Compound & Symmetry & Method & E$_f$ [eV per atom] \\
\hline
monoclinic barium gallium hydride (BaGaH$_5$) & P2$_1$, #4 & DFT (PBEsol) & -0.29 \\
orthorhombic ordered In$_{0.25}$Al$_{0.75}$P$_{0.75}$Sb$_{0.25}$ & Pmm2, #25 & PET-MAD-S 1.6 (machine-learned potential) & -0.48 \\